Computed values

When the (11-20) surface of LiAlS2 (R3m) (5.7 Å film) is calculated with PBE+D4, the electron affinity is 4.1 eV.
When a neutral Ir-on-Nb antisite defect in IrNb₃ (Pm3̄n) (32-atom supercell) is calculated with PBEsol, the density of states N(E) averaged over approximately E_F ± 0.4 eV is 0.788 states/eV per atom.
When α-GeTe(112̄0) (R3m) (t_film = 6.2 Å) is calculated with HSE06@PBE, the calculated band gap is 0.8 eV. In the lab, bulk GeTe (R3m) shows an optical gap of 0.8 eV (crystalline, approximate absorption edge, probably Burstein-shifted above the true gap).
We ran PBEsol on Al₂CuTi₃(001) (P2/m) (t_film = 13.6 Å) and found that its density of states N(E) averaged over approximately E_F ± 0.2 eV is 0.999 states/eV per atom, its degree of spin polarisation around E_F is 1.73 % and its maximum atom-resolved spin moment is 0.801 μB.
We ran PBE on the (001) surface of osbornite (TiN) (t_film = 6.4 Å) and found that its work function φ is 2.9 eV. In experiments on TiN (Fm-3m), the work function is 4.6 eV.
We ran PBEsol on a Cs substitutional on K in Na₃K₂Br₅ (I4/mmm) (site fraction 1/10) and found that its substitution energy is 0.3 eV.
We ran PBE on the (11-20) surface of GaAl2PAs2 (P3m1) (4.0 Å film) (remark: doubtful: it includes the strain energy of another functional's geometry) and found that its surface energy σ is 0.6 J/m^2.
When Ga₂La (Imma) is calculated with PBEsol, the density of states N(E) averaged over approximately E_F ± 0.2 eV is 0.595 states/eV per atom.